{"formula": "Mg₃Zr₂Ga₃", "sg": "Pmmm", "xc": "v2-sregTM", "D(E) averaged from about 0.4 eV below to about 0.4 eV above EF [states/eV per atom]": 0.351}
{"formula": "ZrIn2Al", "sg": "I4/mmm", "case": "(100) surface, 10.3 Å film", "xc": "LDA", "work function φ [eV]": 4.1}
{"formula": "Cd₈S₃Se₃Te₂", "sg": "Pm", "case": "neutral selenium monovacancy (V_Se) (site 1 of 2), vs. pure elements, 32 atoms/cell", "xc": "r²SCAN+rVV10", "remark": "doubtful: it includes the strain energy of another functional's geometry", "ΔEf [eV]": 3.2}
{"formula": "La2Au", "sg": "Pnma", "case": "(001) surface, 18.8 Å film", "xc": "HSE03", "D(E) averaged from about 0.2 eV below to about 0.2 eV above EF [states/eV per atom]": 0.892}
{"formula": "NbMo2S5Se", "sg": "Cm", "xc": "rev-vdW-DF2", "heat of formation [eV/atom]": -1.0}
{"formula": "HfTi₂Pt₂NiAl₃", "sg": "Amm2", "xc": "PET-OMat-S (machine-learned potential)", "Debye characteristic temperature from elastic data [K]": 354.7}
{"formula": "SrB₂S₄", "sg": "Cc", "case": "bismuth substitutional on sulfur (Bi_S) (site 2 of 4), on 1 of 24 sublattice sites", "xc": "PBEsol", "total spin magnetic moment of the cell [μB]": 1}
{"formula": "Sc₂RuIn", "sg": "P4/mmm", "case": "(110) surface plane, 4.6-Å-thick slab", "xc": "v2-sregTM", "work function φ [eV]": 4.1}
{"formula": "Np4S3O", "sg": "Pm-3m", "xc": "PBEsol", "bulk modulus K [GPa]": 115}
{"formula": "GaSb", "sg": "P4₂/mnm", "case": "neutral gallium-on-antimony antisite (Ga_Sb), calculated in a cell of 32 atoms", "xc": "r²SCAN", "average nearest-neighbor outward relaxation at the defect site [Å]": -0.166, "maximum host-atom displacement [Å]": 0.186}
{"formula": "NaRaIrH₆", "sg": "F-43m", "xc": "HLE17", "theoretical band gap [eV]": 4.1}
{"formula": "CoPtCuAl₅", "case": "(110)-oriented slab, thickness ≈ 8 Å", "xc": "r²SCAN", "D(E) averaged from about 0.2 eV below to about 0.2 eV above EF [states/eV per atom]": 0.341, "electron spin polarization in an energy window around EF [%]": 2.20, "largest local magnetic moment (spin contribution) [μB]": 1.186}
{"formula": "Sr₃Ag₂", "sg": "R-3", "case": "neutral strontium monovacancy (V_Sr) (14-fold site), calculated in a cell of 30 atoms", "xc": "HSE06", "D(E) averaged from about 0.4 eV below to about 0.4 eV above EF [states/eV per atom]": 0.595}
{"formula": "Ba3Ag2Sn2", "sg": "C2/m", "case": "(010) surface, 4.9 Å film", "xc": "r²SCAN", "work function φ [eV]": 1.6}
{"formula": "TiTaW", "sg": "P3m1", "case": "(11-20) surface plane, 9.0-Å-thick slab", "xc": "HSE06", "remark": "doubtful: it includes the strain energy of another functional's geometry", "γ_surf [J/m^2]": 2.7}
{"formula": "CsTlZn₂Sb₂", "sg": "P-3m1", "case": "(11-20) surface plane, 9.0-Å-thick slab", "xc": "r²SCAN", "theoretical band gap [eV]": 0.9}
{"formula": "chalcopyrite-type ZnSnP₂", "case": "lutetium substitutional on tin (Lu_Sn), on 1 of 10 sublattice sites", "xc": "HSE06", "remark": "doubtful: it includes the strain energy of another functional's geometry", "substitution energy [eV]": -0.5}
{"formula": "BaZn₂Sb₂", "sg": "P-3m1", "case": "(10-11) surface plane, 10.5-Å-thick slab", "xc": "LDA", "IP [eV]": 3.9}
{"formula": "La₃CuSiS₇", "sg": "P6₃", "xc": "PBEsol0", "theoretical max. energy gap near EF [eV]": 3.265, "theoretical energy gap between occupied and unoccupied states [eV]": 3.265}
{"formula": "HfSiO4", "sg": "I41/amd", "case": "Ba substituting for Hf, 1 in 8", "xc": "HSE06", "length of lattice vector a [Å]": 6.665, "lattice parameter c [Å]": 6.060, "average of the 8 shortest interatomic distances from the doping site [Å]": 2.461, "change in cell volume per atom [%]": 3.981}
{"formula": "Rb₂Cu₂ZrS₄", "sg": "P-1", "case": "barium substitutional on rubidium (Ba_Rb), on 1 of 6 sublattice sites", "xc": "rVV10", "remark": "doubtful: it includes the strain energy of another functional's geometry", "substitution energy [eV]": -0.9}
{"formula": "V5Pd7", "sg": "C2/m", "xc": "PBEsol", "heat of formation [eV/atom]": -0.2}
{"formula": "Cd₂Hg₂SSe₃", "sg": "Pm", "case": "neutral selenium monovacancy (V_Se) (site 3 of 3), vs. pure elements, 32 atoms/cell", "xc": "PBEsol", "ΔEf [eV]": 1.9}
{"formula": "LaNiAu2", "sg": "Cmcm", "case": "(001) surface, 3.7 Å film", "xc": "HSE06", "remark": "doubtful: it includes the strain energy of another functional's geometry", "γ_surf [J/m^2]": 1.2}